formula  case  theory  remark  result
a-Ta2O5 (4.7 OH/nm²)  reaction O-H* + Hf(NMe2)4 → O-Hf(NMe2)3* + HNMe2 (Hf(NMe2)4 = tetrakis(dimethylamido)hafnium) at a full inhibitor layer of butanethiol (bound by BuSH + OH* → C4H9S* + H2O; 3.1 per nm²), supercell area 1.27 nm², p_gas = 10 Pa  transition-state theory on rev-vdW-DF2//r2SCAN+rVV10  not checked against measurements; from a constrained structure, not a true saddle; one patch of a glass that a learned potential made; the slab has a lower form; with estimated vibrations  common logarithm of the net per-site reaction rate in s⁻¹ at 150 °C, competition from other reactions ignored -4.9; common logarithm of the net per-site reaction rate in s⁻¹ at 250 °C, competition from other reactions ignored -5.2; common logarithm of the net per-site reaction rate in s⁻¹ at 350 °C, competition from other reactions ignored -5.5
a-Al2O3 (7.2 OH/nm²)  reaction [C5H9O2]* + Mo(CO)6 → [C5H9O2]Mo(CO)5* + CO at a full inhibitor layer of pivalic acid (bound by tBuCOOH + OH* → C5H9O2* + H2O; 3.6 per nm²), supercell area 1.11 nm², p_gas = 10 Pa  transition-state theory on HSE06-D3(BJ)//r2SCAN+rVV10  not checked against measurements; one patch of a glass that a learned potential made; the slab has a lower form; with estimated vibrations  common logarithm of the net per-site reaction rate in s⁻¹ at 150 °C, competition from other reactions ignored -18.6; common logarithm of the net per-site reaction rate in s⁻¹ at 250 °C, competition from other reactions ignored -15.1; common logarithm of the net per-site reaction rate in s⁻¹ at 350 °C, competition from other reactions ignored -12.7
amorphous SiO2 with 4.1 OH per nm²  reaction O-H* + Hf(MeCp)2Me(OMe) → O-Hf(MeCp)2(OMe)* + CH4 (Hf(MeCp)2Me(OMe) = methoxo(methyl)bis(methylcyclopentadienyl)hafnium), 1.45 nm² cell, gas at 10 Pa  transition-state theory on rev-vdW-DF2//r2SCAN+rVV10  this method missed its lab check on sticking probabilities; a lower path may exist; one patch of a glass that a learned potential made; the reference surface relaxed to a lower form; the slab has a lower form; with estimated vibrations  common logarithm of the net per-site reaction rate in s⁻¹ at 150 °C, competition from other reactions ignored 3.9; common logarithm of the net per-site reaction rate in s⁻¹ at 250 °C, competition from other reactions ignored 3.1; common logarithm of the net per-site reaction rate in s⁻¹ at 350 °C, competition from other reactions ignored 2.1; common logarithm of the net per-site reaction rate in s⁻¹ at 450 °C, competition from other reactions ignored 1.3
amorphous Si3N4 with 4.3 NH2 and 4.3 NH per nm²  reaction N-H* + Hf(NEtMe)4 → N-Hf(NEtMe)3* + HNEtMe (Hf(NEtMe)4 = tetrakis(ethylmethylamido)hafnium) at a full inhibitor layer of acetylacetone (enol) (bound by Hacac + NH2* → C5H7O2* + NH3; 3.4 per nm²), less one molecule per cell,, 1.16 nm² cell, gas at 10 Pa  transition-state theory on r2SCAN+rVV10  not checked against measurements; crowded by its periodic images; from a constrained structure, not a true saddle; its edge-sharing tetrahedra may be unusually reactive; one patch of a glass that a learned potential made; the slab has a lower form; with estimated vibrations  common logarithm of the net per-site reaction rate in s⁻¹ at 150 °C, competition from other reactions ignored -23.6; common logarithm of the net per-site reaction rate in s⁻¹ at 250 °C, competition from other reactions ignored -20.0; common logarithm of the net per-site reaction rate in s⁻¹ at 350 °C, competition from other reactions ignored -17.5